compound & space group & theory & result \\
\hline
Zr4MnZn3 & P4/mmm & r²SCAN & calculated band gap 0.00 eV \\
hexagonal Al$_3$Hf$_3$C$_5$ & P6$_3$/mmc & r²SCAN & states at the Fermi level 0.075 per eV per atom \\
hexagonal Sn$_3$Gd$_5$ & P6$_3$/mcm & r²SCAN & resistivity times mean free path along worst axis 155 ×10⁻¹⁶ Ω m²; spin polarisation of current 67 % \\
triclinic C$_{10}$H$_{21}$Cl$_2$N$_3$OPt & P$\bar{1}$ & HSE & calculated least direct gap 4.97 eV; calculated band gap with spin-orbit coupling 4.76 eV; calculated least direct gap with spin-orbit coupling 4.78 eV \\
orthorhombic In$_2$Ag$_5$ & Cccm & r²SCAN & volume 19.2 Å³/atom \\
orthorhombic ZnAg$_2$Br$_2$Cl$_2$ & Pmn2$_1$ & r2SCAN+rVV10 shifted to the HSE06 gap & onset of direct absorption at 1 per μm 3.71 eV; calculated onset above band gap 0.15 eV; onset of direct absorption at 10 per μm 4.96 eV; direct absorption at 589 nm 0.00 per μm; efficiency of an ideal solar cell 0.5 μm thick by direct absorption 0.6 % \\
orthorhombic LaPSe & Pnma & r2SCAN+rVV10 shifted to the HSE06 gap & calculated onset above band gap 0.77 eV; onset of direct absorption at 10 per μm 2.55 eV; direct absorption at 589 nm 5.7 per μm; efficiency of an ideal solar cell 0.5 μm thick by direct absorption 13.4 % \\
cubic Cr$_3$Mo & Fm$\bar{3}$m & r²SCAN & permittivity at 633 nm (ε1) 26; permittivity at 633 nm (ε2) 36 \\